Simulation summary

compound	space group	method	result
Mg₄GeSe₆	Cc, no. 9	r2SCAN+rVV10	m_h* (4° from a) 0.45 m_0; m_h* (∥ b) 1.1 m_0; hole effective mass at 4° from the normal to the ab plane 5.3 m_0
Cs₄PdP₂S₈	P1̄, no. 2	r2SCAN+rVV10	hole mass m_h at 25° off the b-axis 3.4 m_0; hole eff. mass (19° from c) 6.0 m_0; m_h* (19° from a*) 12 m_0
lanthanum ditelluride	Immm, no. 71	r2SCAN+rVV10	m_h* (∥ b) 0.21 m_0; hole effective mass along [100] 0.67 m_0; hole effective mass along c 5.1 m_0
Ba2ZnB2S6	C2/m	r2SCAN	m_h* (∥ b) 0.41 m_0; m_h* (4° from a) 0.87 m_0; hole effective mass at 4° from the normal to the ab plane 19 m_0
KSn(SO₄)F	P1̄, no. 2	r2SCAN	m_h* at 16° from [011̄] 0.81 m_0; m_h* at 8° from [011] 1.4 m_0; m_h* (17° from a*) 4.0 m_0
NaHg₂GaCl₄	P1, no. 1	r2SCAN+rVV10	hole effective mass along [100] 0.30 m_0; hole effective mass m_h* at 16° from the b* axis 0.93 m_0; effective mass of holes along c* 12 m_0
C7H5ON	P-1	r2SCAN+rVV10	hole mass m_h at 10° off the b-axis 10 m_0; m_h* (14° from a*) 18 m_0
BaMnVF₇	C2/c, no. 15	r2SCAN+U	hole eff. mass (2° from c) 15 m_0
ZnBr₂·2H₂O	Immm, no. 71	r2SCAN+rVV10	hole effective mass along [100] 1.4 m_0; m_h* (∥ b) 15 m_0; hole effective mass along c 16 m_0
SrSmInBr₆	P3̄1c, no. 163	r2SCAN+rVV10	m_h (∥ ab) 0.78 m_0; hole effective mass along c 0.80 m_0
C12H9BrN2	P-1	r2SCAN+rVV10	hole eff. mass (15° from c) 2.1 m_0; m_h* at 25° from [11̄0] 5.9 m_0; m_h* at 25° from [110] 22 m_0
SrNi₂F₈	C2, no. 5	r2SCAN+U	hole eff. mass (3° from c) 2.2 m_0; m_h* (∥ b) 3.3 m_0; m_h* (3° from a*) 8.2 m_0
KLu₅S₈	C2/m, no. 12	r2SCAN+rVV10	m_h* (∥ b) 0.65 m_0; m_h* at 11° from [101] 1.0 m_0; hole eff. mass (24° from c) 1.9 m_0
Mn₂F₇	C2/m, no. 12	r2SCAN+U	m_h* (∥ b) 1.5 m_0; hole effective mass at 9° from the normal to the ab plane 1.9 m_0
(H₃O)₂H₂P₂O₆	Pccn, no. 56	r2SCAN+rVV10	hole effective mass along [100] 1.4 m_0; hole effective mass along c 5.7 m_0
TlBa₂YF₈	I4̄m2, no. 119	r2SCAN	m_h (∥ ab) 2.6 m_0
Y₂MgS₄	Cmc2₁, no. 36	r2SCAN	hole effective mass along c 0.44 m_0; m_h* (∥ b) 1.3 m_0; hole effective mass along [100] 2.4 m_0
NaCaBrCl₂	P2₁/m, no. 11	r2SCAN+rVV10	m_h* (15° from a) 4.6 m_0; m_h* (∥ b) 5.1 m_0; hole effective mass at 15° from the normal to the ab plane 12 m_0
GdBiF₆	Amm2, no. 38	r2SCAN	hole effective mass along [100] 1.2 m_0; hole effective mass along c 3.5 m_0; m_h* (∥ b) 6.2 m_0
KPHSe₃	C2/m, no. 12	r2SCAN+rVV10	hole effective mass along [100] 0.57 m_0; m_h* (∥ b) 0.62 m_0; effective mass of holes along c* 5.2 m_0
C₁₈H₁₇N₃S₂	P2₁, no. 4	r2SCAN+rVV10	m_h* (∥ b) 7.8 m_0; m_h* (8° from a) 8.7 m_0; hole effective mass at 8° from the normal to the ab plane 36 m_0
TlSn₂Cl₅	I4/mcm, no. 140	r2SCAN+rVV10	m_h (∥ ab) 1.7 m_0; hole effective mass along c 2.3 m_0
KMo(SO₄)₂	P3̄, no. 147	r2SCAN+U	m_h (∥ ab) 21 m_0; hole effective mass along c 41 m_0
Li4MnFe3O8	C2/m	r2SCAN+U	hole effective mass at 21° from the normal to the ab plane 2.3 m_0; m_h* (∥ b) 3.9 m_0